Calculated properties

One impact of a neutral 50 eV Ar atom on Si(100)-(2×1) surface with all dimers doubly occupied by H (one per dimer atom) (incident at 75° from the normal, on a line that passes 1.61 Å from H 1.4 Å above the top and 0.75 Å from H 1.4 Å above the top, slab at 0 K, at the moment of the greatest force on the projectile) was studied in r2SCAN (remark: not checked against measurements; one trajectory, not a mean), where its potential energy U, with U = 0 for the slab at rest and the projectile infinitely far away equals 8.68 eV. One impact of a neutral 25 eV Ne atom on rearranged configuration of F- and NH-bearing amorphous Si3N4 (normal incidence, aimed 0.1 Å from the highest Si atom, on a line passing 0.69 Å from an F 0.6 Å above the top and 0.10 Å from an Si 0.8 Å below the top, slab at 0 K, at the moment of greatest force on the projectile) was studied in r2SCAN (remark: not checked against measurements; one trajectory, not a mean; a learned potential made the glass), where its potential energy U, with U = 0 for the slab at rest and the projectile infinitely far away equals 9.66 eV. One impact of a neutral 15 eV Ar atom on monolayer WSe2 (normal incidence, impact parameter 0.51 Å to a topmost Se and 1.48 Å to W at 1.7 Å below the top, T = 0 K, at maximum force on the projectile) was studied in PBEsol on r2SCAN geometries (remark: not checked against measurements; one trajectory, not a mean), where its potential energy U, with U = 0 for the slab at rest and the projectile infinitely far away equals 9.08 eV. One impact of a neutral 25 eV Ar atom on α-cristobalite SiO2(101) with 2.4 –O–Si(CH₃)₃ and 2.4 OH per nm² (incident along the normal, aimed at a point 0.1 Å from the highest Si atom, on a line that passes 0.87 Å from H 2.2 Å above the top and 1.28 Å from C 1.2 Å above the top, slab at 0 K, at the moment of the greatest force on the projectile) was studied in r2SCAN (remark: not checked against measurements; one trajectory, not a mean), where its potential energy U, with U = 0 for the slab at rest and the projectile infinitely far away equals 13.30 eV. One impact of a neutral 25 eV Ar atom on hydroxylated monoclinic-HfO2(-111) carrying 2.3 terminal and 2.3 bridging OH/nm², after 3.1/nm² substitutions of Cl for OH (at normal incidence, lateral offsets 0.33 Å from Hf (1.4 Å down from the top) and 1.66 Å from O (0.9 Å down from the top), surface at 0 K, at F_max on the projectile) was studied in RPBE on r2SCAN geometries (remark: not checked against measurements; one trajectory, not a mean), where its potential energy U, with U = 0 for the slab at rest and the projectile infinitely far away equals 21.39 eV. Within HSE06 on r2SCAN geometries, one impact of a neutral 35 eV Ar atom on free monolayer of h-BN (incident along the normal, aimed at a point 0.1 Å from the highest B atom, on a line that passes 0.10 Å from B at the top and 1.38 Å from N at the top, slab at 0 K, at the moment of the greatest force on the projectile) (remark: not checked against measurements; one trajectory, not a mean) is found to have a potential energy U, with U = 0 for the slab at rest and the projectile infinitely far away of 17.25 eV. One impact of a neutral 50 eV Ar atom on bare Si0.5Ge0.5(100), with buckled dimers (p(2×2)) (incident along the normal, on a line that passes 0.68 Å from Ge 4.4 Å below the top and 1.25 Å from Si 5.8 Å below the top, slab at 0 K, at the moment of the greatest force on the projectile) was studied in RPBE on r2SCAN geometries (remark: not checked against measurements; one trajectory, not a mean), where its potential energy U, with U = 0 for the slab at rest and the projectile infinitely far away equals 33.09 eV. One impact of a neutral 25 eV Kr atom on freestanding graphene (0 K slab, normal-incidence trajectory whose line lies 1.10 Å and 1.11 Å from two C atoms at the top, taken at the projectile's force maximum) was studied in r2SCAN+rVV10 on r2SCAN geometries (remark: not checked against measurements; one trajectory, not a mean), where its potential energy U, with U = 0 for the slab at rest and the projectile infinitely far away equals 11.28 eV. One impact of a neutral 25 eV Ar atom on reconstructed a-Al2O3 surface with F (at normal incidence, lateral offsets 0.41 Å from Al (1.6 Å down from the top) and 1.94 Å from O (0.8 Å down from the top), surface at 0 K, at F_max on the projectile) was studied in PBEsol on r2SCAN geometries (remark: not checked against measurements; one trajectory, not a mean; a learned potential made the glass), where its potential energy U, with U = 0 for the slab at rest and the projectile infinitely far away equals 13.13 eV.